O2 molecule at an interstitial site in amorphous InGaZnO with an In:Ga:Zn ratio of 5:1:3, at a site beside a void where it rests at charge 0 as a triplet O2 molecule, with O bonded to Zn at 2.40 Å, In at 2.62 Å, and O bonded to no metal
functional: DD-PBE0
remark: a learned potential made the glass; not checked against measurements, and a related check on crystals missed; one site in one model
Ec − ε(0/-2): 0.77 eV
Ec − ε(0/-1): 0.82 eV
Ec − ε(-1/-2): 0.73 eV

peroxide defect (q = +2) formed by hole self-trapping in amorphous Ga-Zn oxide with Ga:Zn = 1:2, residing within a few Å of an O atom with states at the top of the valence band, original first shell: 1 Ga at 1.82 Å, 2 Zn at 1.90 and 1.92 Å
functional: HISS
remark: a learned potential made the glass; not checked against measurements, and a related check on crystals missed; one site in one model
Ec − ε(+2/0): 2.39 eV
ε(+2/0) − Ev: 1.30 eV

peroxide defect formed by hole self-trapping (charge state +2) in amorphous In-Ga-Zn-O (In:Ga:Zn = 1:1:2), residing within a few Å of an O atom with states at the top of the valence band, original first shell: 1 Ga at 1.84 Å, 2 Zn at 1.91 and 1.97 Å
functional: DFT-HSE06
remark: a learned potential made the glass; not checked against measurements, and a related check on crystals missed; one site in one model
Ec − ε(+2/0): 1.74 eV
ε(+2/0) − Ev: 0.66 eV

fluorine incorporated in place of oxygen in an amorphous oxide of In, Ga and Zn in the atomic ratio 1:2:1, at an O site originally bonded to Ga at 1.83 Å, Zn at 1.91 Å, Ga at 1.97 Å
functional: HSE06 (relaxed in HSE06)
remark: a learned potential made the glass; not checked against measurements; one site in one model; may include the glass's own relaxation; the ion has left its site, so it's more like an interstitial near a neutral vacancy
Ec − ε(+1/-1): -0.37 eV

interstitial O in amorphous In-Ga-Zn oxide (In:Ga:Zn = 1:1:4), at a site where it rests at charge 0 as a peroxide ion, with O bonded to Zn at 2.00 Å, In at 2.23 Å, and O bonded to Zn at 1.97 Å, Zn at 1.98 Å
functional: DFT-HSE06
remark: a learned potential made the glass; not checked against measurements, and a related check on crystals missed; the RPA puts such levels lower in energy; one site in one model; includes a lasting rearrangement of the glass
Ec − ε(0/-2): 1.00 eV

interstitial O in amorphous Ga-Zn-O with an Ga/Zn atomic ratio of 2/1, peroxide when q = 0, with d(O–Ga) = 1.85, 1.97 Å for one O, d(O–Zn) = 2.03 Å and d(O–Ga) = 2.13 Å for the other
functional: HISS
remark: a learned potential made the glass; not checked against measurements, and a related check on crystals missed; one site in one model
Ec − ε(0/-2): 1.84 eV
ε(0/-2) − Ev: 1.96 eV

O-site N in amorphous In-Ga mixed oxide ([In]:[Ga] = 1:1), at an O site with original Ga–O bonds of 1.82 and 2.01 Å and In–O bonds of 2.16 and 2.20 Å
functional: HSE06 (relaxed in HSE06)
remark: a learned potential made the glass; not checked against measurements, and a related check on crystals missed; the RPA puts such levels lower in energy; one site in one model; includes a lasting rearrangement of the glass
Ec − ε(+1/-1): 0.17 eV

substitutional N at the O site in low-density amorphous InGaZnO4 (ρ = 4.75 g/cm³), fourfold-coordinated O site, originally 1.88 Å from Ga, 2.01 Å from Zn, 2.26 and 2.45 Å from two In
functional: DD-PBE0
remark: a learned potential made the glass; not checked against measurements, and a related check on crystals missed; one site in one model
Ec − ε(+1/-1): 1.33 eV
ε(+1/-1) − Ev: 2.76 eV

O interstitial in 1:3:6 (In:Ga:Zn) amorphous In-Ga-Zn oxide, peroxo species when q = 0, r(O–Zn) = 1.96, 1.98 Å and, for the partner atom, r(O′–Zn) = 2.01, 2.07 Å
functional: DD-PBE0
remark: a learned potential made the glass; not checked against measurements, and a related check on crystals missed; one site in one model; includes a lasting rearrangement of the glass
Ec − ε(0/-2): 1.57 eV
ε(0/-2) − Ev: 2.22 eV

interstitial O in amorphous In-Ga oxide (In:Ga = 1:2), at a site where it rests at charge 0 as a peroxide ion, with O bonded to Ga at 1.90 Å, Ga at 1.97 Å, and O bonded to In at 2.15 Å, In at 2.26 Å
functional: DD-PBE0
remark: a learned potential made the glass; not checked against measurements, and a related check on crystals missed; one site in one model
Ec − ε(0/-2): 1.68 eV
ε(0/-2) − Ev: 2.32 eV

O interstitial in 4:1:1 (In:Ga:Zn) amorphous In-Ga-Zn oxide, site that forms a peroxide in charge state 0, with one O bonded to In at 2.16 and 2.18 Å and the other to Zn at 2.07 Å and In at 2.32 and 2.40 Å
functional: DD-PBE0
remark: a learned potential made the glass; not checked against measurements, and a related check on crystals missed; one site in one model
Ec − ε(0/-2): 1.25 eV
ε(0/-2) − Ev: 1.87 eV

interstitial O in amorphous In-Ga-Zn oxide (In:Ga:Zn = 1:4:1), at a site where it rests at charge 0 as a peroxide ion, with O bonded to Ga at 1.91 Å, Zn at 1.94 Å, and O bonded to Ga at 1.86 Å, In at 2.26 Å
functional: DD-PBE0
remark: a learned potential made the glass; not checked against measurements, and a related check on crystals missed; a single hole may be bound too weakly; one site in one model; includes a lasting rearrangement of the glass
Ec − ε(0/-1): 1.18 eV
acceptor ionization energy (0/-1): 2.95 eV

amorphous Ga2O3 containing an H_i defect, realization no. 8 of the 180-atom cell
functional: HSE06 (relaxed in HSE06)
remark: a learned potential made the glass; not checked against measurements; the RPA puts such levels lower in energy
charge transition level ε(+1/-1) below the CBM using the lowest-energy site of each charge state (-1 state restricted to the hydride): -0.09 eV
energy separation EC − ET for the +1/-1 transition between the lowest-energy sites of the two charge states: -0.09 eV

nitrogen incorporated in place of oxygen in an amorphous oxide of In, Ga and Zn in the atomic ratio 4:2:3, O site, first coordination shell in the undefected structure: 3 In at 2.07, 2.10, 2.17 Å
functional: DFT-r2SCAN
remark: a learned potential made the glass; not checked against measurements, and a related check on crystals missed; a single hole may be bound too weakly; one site in one model
donor ionization energy (+1/0): 0.62 eV
Ec − ε(0/-1): 0.05 eV
ε(+1/0) − Ev: 0.51 eV
acceptor ionization energy (0/-1): 1.07 eV

O-site F in amorphous In-Zn mixed oxide ([In]:[Zn] = 5:1), threefold O site in the pristine host, with Zn at 1.93 Å and In at 2.10 and 2.14 Å
functional: HISS
remark: a learned potential made the glass; not checked against measurements; one site in one model; the ion has left its site, so it's more like an interstitial near a neutral vacancy; includes a lasting rearrangement of the glass
Ec − ε(+1/-1): -1.00 eV

an interstitial O2 molecule in amorphous Ga-Zn oxide (Ga:Zn = 1:5), at a site beside a void where it rests at charge 0 as a triplet O2 molecule, with O bonded to no metal, and O bonded to Zn at 2.38 Å
functional: DFT-HSE06
remark: a learned potential made the glass; not checked against measurements, and a related check on crystals missed; one site in one model; includes a lasting rearrangement of the glass
Ec − ε(0/-2): 0.97 eV
Ec − ε(-1/-2): 0.70 eV

F atom occupying the N lattice site of a freestanding h-BN single layer
functional: dielectric-dependent range-separated hybrid r²SCAN
remark: the conduction band edge is a weakly bound state; such values missed their lab check
Ec − ε(+2/+1): 6.54 eV
donor ionization energy (+1/0): 6.41 eV
Ec − ε(0/-1): 0.99 eV

H interstitial in 3:2:1 (In:Ga:Zn) amorphous In-Ga-Zn oxide, mean over samples
functional: DFT-HSE06
remark: a learned potential made the glass; not checked against measurements; the RPA puts such levels lower in energy; some of its traps are shallow in r2SCAN, and may ionise in a larger cell
energy separation EC − ET for the +1/-1 transition between the lowest-energy sites of the two charge states: -0.61 eV

O2 molecule at an interstitial site in amorphous InGaZnO with an In:Ga:Zn ratio of 10:1:1, at a site beside a void where it rests at charge 0 as a triplet O2 molecule, with O bonded to In at 2.54 Å, and O bonded to Zn at 2.39 Å
functional: DFT-HSE06
remark: a learned potential made the glass; not checked against measurements, and a related check on crystals missed; one site in one model
Ec − ε(0/-2): 0.43 eV
Ec − ε(0/-1): 0.72 eV
Ec − ε(-1/-2): 0.14 eV

H interstitial in 2:1:3 (In:Ga:Zn) amorphous In-Ga-Zn oxide, mean over samples
functional: DFT-r2SCAN
remark: a learned potential made the glass; not checked against measurements; the RPA puts such levels lower in energy
charge transition level ε(+1/-1) below the CBM using the lowest-energy site of each charge state (-1 state restricted to the hydride): -1.12 eV

N on O's site in amorphous In-Ga oxide (In:Ga = 2:1), at an O site originally bonded to In at 2.14 Å, In at 2.16 Å, In at 2.20 Å, In at 2.38 Å
functional: DFT-HSE06
remark: a learned potential made the glass; not checked against measurements, and a related check on crystals missed; a single hole may be bound too weakly; one site in one model
donor ionization energy (+1/0): 0.27 eV
Ec − ε(0/-1): 0.97 eV
ε(+1/0) − Ev: 2.19 eV
acceptor ionization energy (0/-1): 1.49 eV

N on O's site in amorphous In-Ga oxide (In:Ga = 1:5), at an O site originally bonded to Ga at 1.87 Å, Ga at 1.91 Å, Ga at 1.92 Å
functional: DFT-r2SCAN
remark: a learned potential made the glass; not checked against measurements, and a related check on crystals missed; the RPA puts such levels lower in energy; one site in one model
Ec − ε(+1/-1): 0.49 eV

N on O's site in amorphous In-Zn oxide (In:Zn = 2:1), mean over sites
functional: DD-PBE0
remark: a learned potential made the glass; not checked against measurements, and a related check on crystals missed; a single hole may be bound too weakly
donor ionization energy (+1/0): 0.37 eV
Ec − ε(0/-1): 0.65 eV
ε(+1/0) − Ev: 2.17 eV
acceptor ionization energy (0/-1): 1.90 eV

chlorine incorporated in place of oxygen in an amorphous oxide of In, Ga and Zn in the atomic ratio 3:1:1, O site originally coordinated by two Ga at 1.85 and 1.95 Å and one In at 2.16 Å
functional: HSE06 (relaxed in HSE06)
remark: a learned potential made the glass; not checked against measurements; one site in one model
Ec − ε(+1/-1): -1.57 eV

molecular O2 at an interstitial site in a-In-Ga-O (In:Ga atomic ratio 3:1), site: beside a void, species at charge 0: triplet O2, metal bonds: In at 2.64 Å for one O, none for the other O
functional: DD-PBE0
remark: a learned potential made the glass; not checked against measurements, and a related check on crystals missed; one site in one model
Ec − ε(0/-2): 0.67 eV
Ec − ε(0/-1): 0.84 eV
Ec − ε(-1/-2): 0.51 eV

N on O's site in amorphous In-Ga-Zn oxide (In:Ga:Zn = 1:3:2), at an O site originally bonded to Ga at 1.85 Å, In at 2.09 Å, In at 2.09 Å
functional: HSE06 (relaxed in HSE06)
remark: a learned potential made the glass; not checked against measurements, and a related check on crystals missed; one site in one model
donor ionization energy (+1/0): 0.61 eV
ε(+1/0) − Ev: 2.38 eV

O-site F in amorphous Ga-Zn mixed oxide ([Ga]:[Zn] = 1:1), O site originally coordinated by two Ga at 1.83 and 1.84 Å and one Zn at 1.98 Å
functional: HSE06 (relaxed in HSE06)
remark: a learned potential made the glass; not checked against measurements; one site in one model
Ec − ε(+1/-1): -0.08 eV

N on O's site in amorphous In-Ga-Zn oxide (In:Ga:Zn = 3:1:2), at an O site originally bonded to In at 2.03 Å, In at 2.05 Å, In at 2.08 Å
functional: HISS
remark: a learned potential made the glass; not checked against measurements, and a related check on crystals missed; a single hole may be bound too weakly; one site in one model
donor ionization energy (+1/0): 2.28 eV
Ec − ε(0/-1): 0.32 eV
ε(+1/0) − Ev: 0.83 eV
acceptor ionization energy (0/-1): 2.80 eV

O2 molecule at an interstitial site in amorphous InGaZnO with an In:Ga:Zn ratio of 2:1:1, site: beside a void, species at charge 0: triplet O2, metal bonds: Zn at 2.43 Å for one O, none for the other O
functional: HISS
remark: a learned potential made the glass; not checked against measurements, and a related check on crystals missed; one site in one model
Ec − ε(0/-2): 0.87 eV
Ec − ε(0/-1): 0.55 eV
Ec − ε(-1/-2): 1.19 eV

amorphous In2O3 containing an O_i defect, at a site where it rests at charge 0 as a peroxide ion, with O bonded to In at 2.20 Å, In at 2.49 Å, In at 2.58 Å, In at 2.65 Å, and O bonded to In at 2.21 Å, In at 2.27 Å, In at 2.31 Å
functional: DFT-r2SCAN
remark: a learned potential made the glass; not checked against measurements, and a related check on crystals missed; a single hole may be bound too weakly; one site in one model
Ec − ε(0/-1): -0.39 eV
Ec − ε(-1/-2): 0.30 eV
acceptor ionization energy (0/-1): 1.34 eV
ε(-1/-2) − Ev: 0.65 eV

fluorine incorporated in place of oxygen in an amorphous oxide of In, Ga and Zn in the atomic ratio 2:2:1, at an O site with original Zn–O bonds of 1.98 and 1.99 Å and In–O bonds of 2.13 and 2.33 Å
functional: DD-PBE0
remark: a learned potential made the glass; not checked against measurements; one site in one model
Ec − ε(+1/-1): 0.04 eV

O interstitial in 2:1:2 (In:Ga:Zn) amorphous In-Ga-Zn oxide, at a site where it rests at charge 0 as a peroxide ion, with O bonded to Ga at 1.88 Å, Zn at 2.01 Å, and O bonded to In at 2.12 Å, Zn at 2.16 Å, In at 2.50 Å
functional: DD-PBE0
remark: a learned potential made the glass; not checked against measurements, and a related check on crystals missed; one site in one model
Ec − ε(0/-2): 1.18 eV
ε(0/-2) − Ev: 2.06 eV